crystal & symmetry & system & theory & remark & result \\
\hline
amorphous In-Ga mixed oxide with a molar In-to-Ga ratio of 1:1 & - & O atom (bonded to 2 In and 2 Ga; to 1 In and 2 Ga without the defect; 3.11 Å from the defect) at an O vacancy (charge +2; the missing O was bonded to 1 In and 3 Ga; nearest metals In at 2.0 Å, Ga at 2.3 Å, Ga at 2.5 Å, Ga at 2.6 Å and Ga at 2.9 Å) & DFT-r2SCAN & not checked against measurements; a learned potential made the glass; without the cell's charged background, about 0.2 eV higher per unit of positive charge; with the core hole its sign may differ & ΔE$_B$(O 1s, initial state) with respect to the pristine-film O average 0.37 eV; initial-state oxygen 1s core-electron binding energy minus that of the same atom without the defect 0.17 eV \\
the gas-phase ion-pair formation e⁻ + InH(OiPr) → InH⁻ + OiPr⁺ (rearranged) + e⁻ & - & - & B2GP-PLYP-D3(BJ)//ωB97X-D3(BJ) & not checked against measurements & thermodynamic threshold energy at 0 K 7.30 eV \\
amorphous In-Ga-Zn oxide (In:Ga:Zn = 2:1:3) & - & O atom (bonded to 1 In and 2 Zn; 3.97 Å from the defect) at interstitial H (charge -1; as H on metal; nearest metals Ga at 1.7 Å, Zn at 2.0 Å, Zn at 2.4 Å, Zn at 2.8 Å and Zn at 3.2 Å) & LAK on r2SCAN geometries & such values missed their lab check; a learned potential made the glass; usually not the lowest form at this charge & C_Q(¹⁷O) 5.07 MHz \\
TaH$_2$ (tantalum dihydride) & Fm$\bar{3}$m & at the r2SCAN equilibrium geometry & DFT-HSE06 & - & average Fermi velocity 7.18 ×10⁵ m/s \\